Simulation summary

At the DD-PBE0 on HSE06 geometries level, a H interstitial in germanium (at the measured lattice, charge 0, spin 1/2, about D3d symmetry, nucleus: Ge with 4 Ge at 2.45 Å, 9.24 Å from the atom with the most spin, mean of 6 alike) (remark: this charge is never the stable one; probably depends on the cell's size; the isotropic part lacks core polarization) shows an a_iso(⁷³Ge) of -6.35 MHz and a ⁷³Ge dipolar hyperfine constant T (A∥ = a_iso + 2T) of -0.03 MHz.